First-principles data

Calculations on a Zn substitutional on Pd (Zn_Pd) (next to 12 Cu) in Cu7Pd3 (P-1) (sublattice concentration 1/9) with HISS yield a density of states within about 0.4 eV of the Fermi energy of 0.203 states/eV per atom.

Calculations on InZnMoF6 (P312) with HSE06 yield an a-axis lattice constant of 5.529 angstrom, a cell parameter along the c axis of 6.009 angstrom, a ρ of 4.073 g cm⁻³, an avg. NN distance rNN of 2.141 angstrom and a minimum nearest-neighbour distance of 2.057 angstrom.

With MACE-MPA-0 (machine-learned potential), we obtain for a neutral Si-on-Pt antisite (Si_Pt) (site 2 of 3) in ZnPt4Sc2Si3 (P-4m2) (pure-element reservoirs, 30-atom supercell) a ΔEf of 1.73 eV.

Calculations on Br substituting for F in KAgZrF6 (P312) (5.56% Br) with HSE06 yield a calculated widest gap in the density of states around EF of 4.897 eV and a calculated energy of the lowest unoccupied state relative to the highest occupied state of 4.897 eV.

Calculations on a neutral N vacancy in CaInN (P4/nmm) (24-atom cell) with r2SCAN yield a maximum host-atom displacement of 0.251 angstrom.

Calculations on TaIrGe (P-43m) with optPBE-vdW (remark: doubtful: the average over energy may be far from the value at the Fermi level itself, and can even change the other way) yield a density of states within about 0.4 eV of the Fermi energy of 0.459 states/eV per atom.

With r2SCAN, we obtain for a W substitutional on Ta (W_Ta) in Ga2NbTa2 (P4/mbm) (sublattice concentration 1/12) a density of states within about 0.4 eV of the Fermi energy of 0.332 states/eV per atom.

Calculations on a Bi substitutional on Se (Bi_Se) (site 2 of 6) in AlIn3Se6 (Cm) (sublattice concentration 1/18) with rVV10 (remark: doubtful) yield a ΔE_sub of 0.99 eV.